First-principles data

| formula | symmetry | system | functional | remark | formation energy relative to that of interstitial O next to a vacancy of Al [eV] |
|---|---|---|---|---|---|
| AuAl2 | Fm-3m | O at a vacancy of Au near Au on Al's site | RPBE | not checked against measurements | -0.90 |